Computed values

formula & case & theory & remark & result \\
\hline
otherwise H-covered 4H-SiC(0001) & reaction SiF4(g) → SiF3* + F* (dissociative adsorption) at two neighbouring top atoms (bare Si and bare Si), 0.98 nm² cell & HSE06-D3(BJ)//r2SCAN+rVV10 & not checked against measurements; its electronic state is in doubt & reaction energy relative to the separated reactants -3.12 eV \\
a-InGaZnO4 (low density, 4.75 g/cc) & O atom (bonded to 2 In, 1 Ga and 1 Zn; to 1 In, 1 Ga and 1 Zn without the defect; 3.23 Å from the defect) at an O vacancy (charge 0; the missing O was bonded to 2 In and 1 Ga; nearest metals Ga at 1.4 Å, In at 2.0 Å, In at 2.0 Å, Ga at 3.1 Å and Zn at 3.1 Å) & LAK on r2SCAN geometries & such values missed their lab check; a learned potential made the glass & ¹⁷O quadrupolar coupling constant C_Q 3.51 MHz \\